Calculations on Co5Ir in P-62m with r2SCAN yield a bulk modulus B0 of 245 GPa.
Calculations on MgCdZn2P4 in P21 with r2SCAN yield a bulk modulus B0 of 71 GPa.
With r²SCAN+rVV10, we obtain for Ga₂H₂Mg₂O₆Se₂W in No. 156 a bulk modulus B0 of 60 GPa.
With PBEsol, we obtain for Au₅Si₃ in No. 30 a bulk modulus B0 of 119 GPa.
Calculations on AlBCaO₄ in No. 15 with r2SCAN yield a bulk modulus B0 of 94 GPa.
Calculations on AlB₈Mg₂Ta in No. 191 with r2SCAN yield a bulk modulus B0 of 194 GPa.
With r2SCAN, we obtain for Cd₂O₈Te₃ in No. 15 a bulk modulus B0 of 35 GPa.
With r2SCAN, we obtain for Yb2OsH6 in Fm-3m a bulk modulus B0 of 71 GPa.